formula	space group	case	theory	remark	specific surface energy [J m⁻²]
Sr2Cu3O5	Cmmm	(100) surface, 5.8 Å film	HSE06	doubtful: it includes the strain energy of another functional's geometry	0.83